Calculated properties

* CeCl2Se2 [C2/m]: r2SCAN+rVV10 shifted to the HSE06 gap theoretical onset above band gap 0.16 eV, onset of direct absorption at 10 per μm 1.61 eV, direct absorption at 589 nm 27 per μm, efficiency of an ideal solar cell 0.5 μm thick by direct absorption 28.5 %
* AlOPYb [Pmc2_1]: r2SCAN shifted to the HSE06 gap theoretical onset above band gap 0.09 eV, onset of direct absorption at 10 per μm 1.64 eV, direct absorption at 589 nm 30 per μm, efficiency of an ideal solar cell 0.5 μm thick by direct absorption 28.5 %
* La2O6RhSr [P2_1/c]: r2SCAN shifted to the HSE06 gap theoretical onset above band gap 0.16 eV, onset of direct absorption at 10 per μm 1.93 eV, direct absorption at 589 nm 24 per μm, efficiency of an ideal solar cell 0.5 μm thick by direct absorption 13.8 %
* As2CaGa2 [P2/m]: r2SCAN shifted to the HSE06 gap theoretical onset above band gap 0.36 eV, onset of direct absorption at 10 per μm 2.27 eV, direct absorption at 589 nm 6.1 per μm, efficiency of an ideal solar cell 0.5 μm thick by direct absorption 23.0 %
* TaMoO4 [Cmmm]: r2SCAN+U shifted to the HSE06 gap theoretical onset above band gap 0.98 eV, onset of direct absorption at 10 per μm 3.10 eV, direct absorption at 589 nm 0.18 per μm, efficiency of an ideal solar cell 0.5 μm thick by direct absorption 8.1 %
* Fr2Rh3S4 [Fmmm]: r2SCAN+rVV10 shifted to the HSE06 gap theoretical onset above band gap 0.78 eV, onset of direct absorption at 10 per μm 2.30 eV, direct absorption at 589 nm 1.1 per μm, efficiency of an ideal solar cell 0.5 μm thick by direct absorption 11.0 %
* Ag2O5Se [Pnnm]: r2SCAN shifted to the HSE06 gap theoretical onset above band gap 0.02 eV, onset of direct absorption at 10 per μm 1.40 eV, direct absorption at 589 nm 6.3 per μm, efficiency of an ideal solar cell 0.5 μm thick by direct absorption 32.4 %
* O6PdPtTe [P-31c]: r2SCAN shifted to the HSE06 gap theoretical onset above band gap 0.02 eV, onset of direct absorption at 10 per μm 2.86 eV, direct absorption at 589 nm 0.00 per μm, efficiency of an ideal solar cell 0.5 μm thick by direct absorption 9.1 %